We ran r2SCAN+rVV10 on a vacuum-separated ZrO2 (001) slab containing 6 cation planes and constructed from the non-centrosymmetric orthorhombic structure (space group Pca2_1) (polar axis c, at -3% biaxial strain, with 1 × (OH⁻ added on the positive face and H⁺ added on the negative face) per 25 Å² cell) (remark: not checked against measurements; sensitive to the arrangement of H; the k-mesh can miss a band edge) and found that its electron affinity (from the bulk band edge, polarization's positive face) is 2.30 eV and its electron affinity (from the bulk band edge, polarization's negative face) is 3.04 eV.
We ran r2SCAN+rVV10 on a free-standing (010) film of 2 cation layers cut from polar orthorhombic (Pca21) HfO2 (polar axis c, with 2 H2O taken up on each face per 26 Å² cell) (remark: not checked against measurements; sensitive to the arrangement of H; the k-mesh can miss a band edge) and found that its electron affinity (from the bulk band edge, mean of both faces) is 2.03 eV.